Calculated properties

amorphous InGaZnO4 (cooled at 270 K/ps), O atom (bonded to 1 In, 1 Ga and 2 Zn; 3.76 Å from the defect) at interstitial H (charge +1; as a hydroxyl; nearest metals Zn at 2.3 Å, In at 2.6 Å, Ga at 2.6 Å, Zn at 2.7 Å and In at 3.0 Å)
functional: HSE06 on r2SCAN geometries
remark: such values missed their lab check; a learned potential made the glass
¹⁷O quadrupole coupling C_Q (eQV_zz/h): 2.72 MHz